Au4ZnGa7 in P-43m, (110) surface by r2SCAN -> specific surface energy 0.88 J/m²
Nd2ZrVO6 (neodymium zirconium vanadium oxide) in No. 14, (11-2) surface by r2SCAN (remark: may be polar) -> specific surface energy 1.52 J/m²
Fe3InO6 (iron indium oxide) in No. 7, (011) surface by r2SCAN -> specific surface energy 1.24 J/m²
Sr-Pt-Al compound SrPtAl in No. 187, (10-13) surface by r2SCAN -> specific surface energy 0.88 J/m²